First-principles data

We ran GFN1-xTB (tight binding) on monoclinic AlAsGaIn2P3 (#8) and found that its average volume per atom is 23.9 Å3/atom.
We ran LAK on V3Mo3Sn2 (R32) and found that its average volume per atom is 16.4 Å3/atom.